1. Li3Ni4Al2 in P-3m1, no. 164: r2SCAN B_0 102 GPa
2. Zr6O in P-31m, no. 162, Be in an interstitial position (Be_i): PBEsol single-atom beryllium binding energy in the host -1.47 eV, volume change on inserting one Be atom 11.2 Å3, ΔM_tot of the cell on adding one Be atom 0.00 μB
3. MgNiSiO4 olivine: r2SCAN+U+rVV10 crystal density 4.11 g/cc, energy above the lowest-energy combination of other phases 29 meV per atom
4. Fe7Ge3 in R-3m, no. 166: r2SCAN+rVV10 magnetization M 1.66 μB/atom
5. U3Ni3Bi4 in I-43d, no. 220: r2SCAN volume per atom 22.5 Å3/atom
6. TaNb2W2 in I4/mmm, no. 139: r2SCAN+rVV10 volume per atom 16.9 Å3/atom
7. NaLaPb2 in P4/mmm, no. 123, (100) face: r2SCAN surface energy γ 0.52 J/m²
8. In4GeAs2S in I-4: HSE06 theoretical energy gap 0.46 eV
9. Sc3MoN4 in I-43m, no. 217: derived from HSE06, and from the study of doping limits (r2SCAN, against HSE06's band edges) energy difference between the n-type and p-type doping limits 1.21 eV
10. Y3GaTe2 in C2/m, no. 12: r2SCAN crystal density 5.72 g/cc, energy above the lowest-energy combination of other phases 13 meV per atom, energy of cohesion 4.62 eV/atom, total DOS at the Fermi energy 0.22 per eV per atom
11. Ba7RhTa16O48 in P-31m: r2SCANh enthalpy of formation -3.15 eV/atom
12. Sr3TeO6 in P2_1/c, no. 14: DD-r2SCANH with spin-orbit coupling theoretical energy gap 6.81 eV